Calculated properties

Calculations on the band of the symmetric C-H stretch of CH2 bonded to C and N (mixed with the symmetric C-H stretch of CH3 bonded to C; one mode per cell) at the reacting site after the step O-H* + SiMe3(NEt2) → O-SiMe2(NEt2)* + CH4 on α-cristobalite SiO2(101) slab bearing 4.9 single silanols (≡Si-OH) per square nanometer of surface (1.6 nm² cell) with rev-vdW-DF2 (remark: not checked against measurements; the product may have lower forms) yield an infrared intensity (per cell, field normal to the surface) of 0.8 km/mol.